First-principles data

Task: estimate the r²SCAN result for the (010) facet of PtPHSe (space group Pc).
Answer: surface energy σ 0.98 J m⁻²

Task: estimate the r²SCAN result for the (32-51) facet of BiCu₃La₃Sb₃ (space group R3c) (remark: may be polar).
Answer: surface energy σ 1.03 J m⁻²

Q: What does r²SCAN give for the (1-10) facet of NbTa₄Ti₃Gd₄Ca₃NaO₂₈ (space group P1)?
A: The surface energy σ is 1.11 J m⁻².

Task: estimate the r2SCAN+rVV10 result for the (012) facet of Zn₂AsI (space group Pna2₁).
Answer: surface energy σ 0.53 J m⁻²

Q: What does r²SCAN give for the (0001) facet of GaZn₃Mg₂ (space group P6₃/mmc)?
A: The surface energy σ is 0.83 J m⁻².

Q: What does r2SCAN+U give for the (100) facet of FeSmSrO₄ (space group Aem2) (remark: may be polar)?
A: The surface energy σ is 2.00 J m⁻².

Q: What does r2SCAN+rVV10 give for the (10-3) surface of ZnAs2Cl2 (space group P2/m) (remark: may be polar)?
A: The surface energy σ is 0.36 J m⁻².

Task: estimate the r2SCAN+rVV10 result for the (100) facet of AlLiF₄ (space group P2₁/c).
Answer: surface energy σ 0.79 J m⁻²

Task: estimate the r²SCAN result for the (10-11) facet of BeZr₂B₃ (space group P6/mmm).
Answer: surface energy σ 3.28 J m⁻²

Task: estimate the r²SCAN result for the (110) surface of Ag2GaBTe4 (space group I-4) (remark: perhaps lowered by a distortion).
Answer: surface energy σ 0.51 J m⁻²

Q: What does r²SCAN give for the (210) facet of CuMnAs (space group Pnma)?
A: The surface energy σ is 0.67 J m⁻².

Task: estimate the r²SCAN result for the (10-13) facet of WSc₂C₂N (space group P6₃/mmc).
Answer: surface energy σ 2.12 J m⁻²

Q: What does r²SCAN give for the (110) facet of Cd₂TeS (space group I-42d)?
A: The surface energy σ is 0.34 J m⁻².

Task: estimate the r2SCAN+rVV10 result for the (0001) facet of Bi₂Mg₂La (space group P-3m1).
Answer: surface energy σ 0.61 J m⁻²

Q: What does r²SCAN give for the (201) surface of Al6TeO12 (space group C2/m)?
A: The surface energy σ is 1.19 J m⁻².

Task: estimate the r²SCAN result for the (001) surface of Ca2V2O7 (space group P-1).
Answer: surface energy σ 0.56 J m⁻²

Task: estimate the r²SCAN result for the (110) surface of Be3AlAsTe3 (space group Pmn21).
Answer: surface energy σ 0.27 J m⁻²

Task: estimate the r²SCAN result for the (101) facet of BiNi₅La₁₂ (space group Immm) (no spin).
Answer: surface energy σ 0.84 J m⁻²

Task: estimate the r²SCAN result for the (101) facet of CuZrHf (space group P4/nmm).
Answer: surface energy σ 2.11 J m⁻²

Task: estimate the r2SCAN+rVV10 result for the (221) facet of MoW₃ (space group Pm-3n).
Answer: surface energy σ 4.09 J m⁻²

Task: estimate the r2SCAN+rVV10 result for the (100) facet of NaKSb₂Se₄ (space group P1) (remark: may be polar).
Answer: surface energy σ 0.25 J m⁻²

Task: estimate the r²SCAN result for the (10-1) surface of MgGa6Al5Nb3O24 (space group Cm).
Answer: surface energy σ 1.21 J m⁻²

Task: estimate the r²SCAN result for the (310) facet of CdLu₂O₄ (space group Fd-3m).
Answer: surface energy σ 1.44 J m⁻²

Q: What does r²SCAN give for the (112) facet of WIr₂TiRb₂O₁₂ (space group Cm) (remark: perhaps lowered by a distortion)?
A: The surface energy σ is 0.70 J m⁻².